R-Nb2O5 (space group C2/m) / r²SCAN / volumetric swelling on lithium uptake 3.2 % / average Li intercalation voltage 1.59 V / average binding energy per Li atom in the voids 1.59 eV / number of Li atoms inserted per formula unit 1 / decomposition energy after filling with lithium (negative if stable) 81 meV atom⁻¹